| Crystal | Space group | Theory | Mean distance d_avg of the 7 nearest atoms from the Co site [angstrom] |
|---|---|---|---|
| Co2InSb | P21 | PBE | 2.650 |